Calculated properties

amorphous In-Ga-Zn-O (In:Ga:Zn = 2:3:1), O atom (neighbours Ga at 1.82 Å (which has 5 O), Ga at 1.86 Å (5 O), In at 2.07 Å (5 O); 3.01 Å from the defect) at an O vacancy (charge 0; the missing O was bonded to 1 In and 2 Ga; nearest metals Ga at 1.6 Å, Ga at 1.6 Å, In at 2.3 Å, Ga at 3.5 Å and Ga at 3.8 Å), 1 eV broadening, energies calibrated against the measured ZnO peak / r²SCAN with half a core hole (remark: such values missed their lab check; a learned potential made the glass) / onset of the O K-edge absorption (where the cross-section reaches 0.25 Mb) 531.22 eV / centroid of the O K-edge absorption (over 528 to 548 eV) 539.60 eV / peak energy of the O K-edge absorption (1st of 3 peaks) 534.5 eV / peak energy of the O K-edge absorption (2nd of 3 peaks) 539.5 eV / peak energy of the O K-edge absorption (3rd of 3 peaks) 542.2 eV
amorphous In-Zn oxide (In:Zn = 2:1), O atom (bonded to 4 In; 3.10 Å from the defect) at interstitial H (charge -1; as H on metal; nearest metals In at 1.8 Å, In at 2.1 Å, In at 2.4 Å, Zn at 3.0 Å and Zn at 3.1 Å) / HSE06 on r²SCAN geometries (remark: such values missed their lab check; a learned potential made the glass; usually not the lowest form at this charge) / quadrupole coupling C_Q of ¹⁷O 2.50 MHz
α-cristobalite SiO2(101) with 4.9 single silanols per nm², band of the bend of OH bonded to Si (the lower in wavenumber of 2 such; one mode per cell) at the reacting site after the step O-HfCl3* + tBuOH → O-HfCl2(OtBu)* + HCl (earlier: HfCl4 binds at O-H and loses Cl as HCl), 1.6 nm² cell / r²SCAN+rVV10 (remark: not checked against measurements; the product may have lower forms) / infrared intensity (per cell, field normal to the surface) 92 km/mol
the reaction WF6* + AlH3* → WF5* + AlH3F* on W(110) / optB88-vdW//rev-vdW-DF2 (remark: this method puts whole depositions too far uphill; an adsorbed state has a lower form, perhaps behind a barrier) / reaction energy (each species adsorbed separately) -2.80 eV
oxygen interstitial near the heterointerface of an amorphous Hf0.5Zr0.5O2 film on amorphous SiO2, 1.2 Å inside a-Hf0.5Zr0.5O2 from interface 1, Zr coordination number 3 (q = +1) and 3 (q = -2) / HISS (remark: one site in one model; includes a wider rearrangement of the stack; the defect moves or rebonds away from this site; not converged with the cell's size; the same calculation in HSE06 missed its lab check) / transition level above valence band of amorphous Hf0.5Zr0.5O2 (0/-2) 2.04 eV
amorphous InGaZnO4 (a-InGaZnO4), O atom (bonded to 2 Ga and 2 Zn; 2.43 Å from the defect) at an O vacancy holding one H (charge -1; as H on metal; the missing O was bonded to 2 Ga and 1 Zn; nearest metals Ga at 1.4 Å, Zn at 1.9 Å, Ga at 2.3 Å, Ga at 3.0 Å and Zn at 3.4 Å) / LAK on r²SCAN geometries (remark: such values missed their lab check; a learned potential made the glass; it may ionize in a larger cell; metals trap two of the electrons, and in HSE06 such forms are almost never as stable as charge +1) / quadrupole coupling C_Q of ¹⁷O 2.07 MHz
reaction HfCpCl3(g) + SiH3N(CH3)2(g) → HfSi(s) + CpH(g) + CH3NCH2(g) + 3 HCl(g) / rev-vdW-DF2 (remark: this method missed its lab check, putting depositions too far uphill) / electronic reaction energy 5.23 eV / reaction free energy with each gas at 1 bar (200 °C) 3.18 eV / reaction free energy with each gas at 1 bar (300 °C) 2.79 eV / reaction free energy with each gas at 1 bar (400 °C) 2.41 eV
polar orthorhombic (Pca21) ZrO2 with uncompensated vacancies on 1.56% of the O sites, (001) film at +2% biaxial strain, Zr32O63 cell, uniform polarization reversal with oxygen crossing the cation planes, through Pbcm / DFT (LDA) (remark: not checked against measurements) / switching barrier 108.1 meV per formula unit / energy of the reversed state relative to the start, with the dopants left in place 0.1 meV per formula unit / spontaneous polarization (half the charge switched along c) 65.8 μC/cm²